DFT results

1. solid Hf(C5H5)2(CH6B)Cl (CH6B has SMILES [BH3-]C), molecular crystal, P21/c symmetry, primitive-cell Z = 8, hypothetical structure with the Zr analogue as template: rev-vdW-DF2 average Hf-Cl bond distance 2.479 Å, average Hf-C bond distance 2.489 Å, average Hf-B bond distance 2.535 Å, shortest intermolecular C···C distance 3.07 Å, shortest intermolecular H···H distance 1.98 Å, closest intermolecular Cl···H contact 2.66 Å